DFT results

Formula; Space group; Theory; Result
IrBiSb (iridium bismuth antimonide); P2₁/c; r²SCAN; "plasma energy ħω_p 1.28 eV; root-mean-square Fermi velocity 3.34 ×10⁵ m/s; λ × ρ_0 115 ×10⁻¹⁶ Ω m²; smallest intraband plasma frequency 1.03 eV; plasma frequency along the direction where it is highest 1.50 eV; resistivity scaling figure of merit ρλ for the best axis 99.1 ×10⁻¹⁶ Ω m²"
ErGa6; P4/nbm; r²SCAN; "plasma energy ħω_p 4.65 eV; root-mean-square Fermi velocity 9.96 ×10⁵ m/s; λ × ρ_0 24.7 ×10⁻¹⁶ Ω m²; smallest intraband plasma frequency 3.45 eV; plasma frequency along the direction where it is highest 5.14 eV; resistivity scaling figure of merit ρλ for the best axis 21.1 ×10⁻¹⁶ Ω m²"
Sr₃Ir₂In₂ intermetallic; Pbcm; r²SCAN; "plasma energy ħω_p 1.71 eV; root-mean-square Fermi velocity 2.94 ×10⁵ m/s; λ × ρ_0 52.5 ×10⁻¹⁶ Ω m²; smallest intraband plasma frequency 1.51 eV; plasma frequency along the direction where it is highest 1.94 eV; resistivity scaling figure of merit ρλ for the best axis 42.1 ×10⁻¹⁶ Ω m²"
Sc₃PtC (scandium platinum carbide); Pm3̄m; r²SCAN; "plasma energy ħω_p 2.71 eV; root-mean-square Fermi velocity 2.39 ×10⁵ m/s; λ × ρ_0 19.4 ×10⁻¹⁶ Ω m²"
HfZrRu intermetallic; I4mm; r²SCAN; "plasma energy ħω_p 4.45 eV; root-mean-square Fermi velocity 3.95 ×10⁵ m/s; λ × ρ_0 10.5 ×10⁻¹⁶ Ω m²; smallest intraband plasma frequency 3.04 eV; plasma frequency along the direction where it is highest 5.00 eV; resistivity scaling figure of merit ρλ for the best axis 8.36 ×10⁻¹⁶ Ω m²"
Pd₅SnP (palladium tin phosphide); P4/mmm; r²SCAN; "plasma energy ħω_p 4.61 eV; root-mean-square Fermi velocity 5.36 ×10⁵ m/s; λ × ρ_0 14.2 ×10⁻¹⁶ Ω m²; smallest intraband plasma frequency 4.46 eV; plasma frequency along the direction where it is highest 4.89 eV; resistivity scaling figure of merit ρλ for the best axis 14.1 ×10⁻¹⁶ Ω m²"
CaTiPt₂Al intermetallic; I4̄m2; r²SCAN; "plasma energy ħω_p 3.35 eV; root-mean-square Fermi velocity 3.17 ×10⁵ m/s; λ × ρ_0 14.8 ×10⁻¹⁶ Ω m²; smallest intraband plasma frequency 2.67 eV; plasma frequency along the direction where it is highest 3.64 eV; resistivity scaling figure of merit ρλ for the best axis 12.4 ×10⁻¹⁶ Ω m²"
CaHfPd2; P4/mmm; r²SCAN; "plasma energy ħω_p 4.90 eV; root-mean-square Fermi velocity 5.76 ×10⁵ m/s; λ × ρ_0 12.6 ×10⁻¹⁶ Ω m²; smallest intraband plasma frequency 4.40 eV; plasma frequency along the direction where it is highest 5.13 eV; resistivity scaling figure of merit ρλ for the best axis 12.1 ×10⁻¹⁶ Ω m²"
Fe₂Co₅Ni intermetallic; I4/mmm; r²SCAN; "plasma energy ħω_p 6.90 eV; root-mean-square Fermi velocity 6.20 ×10⁵ m/s; λ × ρ_0 8.25 ×10⁻¹⁶ Ω m²; smallest intraband plasma frequency 6.85 eV; plasma frequency along the direction where it is highest 7.01 eV; resistivity scaling figure of merit ρλ for the best axis 7.92 ×10⁻¹⁶ Ω m²"
Mg₂AgBi intermetallic; P4/mmm; r²SCAN; "plasma energy ħω_p 6.34 eV; root-mean-square Fermi velocity 11.4 ×10⁵ m/s; λ × ρ_0 14.7 ×10⁻¹⁶ Ω m²; smallest intraband plasma frequency 5.61 eV; plasma frequency along the direction where it is highest 6.67 eV; resistivity scaling figure of merit ρλ for the best axis 13.8 ×10⁻¹⁶ Ω m²"
VFe₂Ni₆ intermetallic; C2/m; r²SCAN; "plasma energy ħω_p 3.62 eV; root-mean-square Fermi velocity 2.73 ×10⁵ m/s; λ × ρ_0 12.0 ×10⁻¹⁶ Ω m²; smallest intraband plasma frequency 2.98 eV; plasma frequency along the direction where it is highest 3.95 eV; resistivity scaling figure of merit ρλ for the best axis 9.63 ×10⁻¹⁶ Ω m²"
VPd₆Bi intermetallic; P4/mmm; r²SCAN; "plasma energy ħω_p 3.04 eV; root-mean-square Fermi velocity 3.20 ×10⁵ m/s; λ × ρ_0 18.5 ×10⁻¹⁶ Ω m²; smallest intraband plasma frequency 2.96 eV; plasma frequency along the direction where it is highest 3.19 eV; resistivity scaling figure of merit ρλ for the best axis 17.8 ×10⁻¹⁶ Ω m²"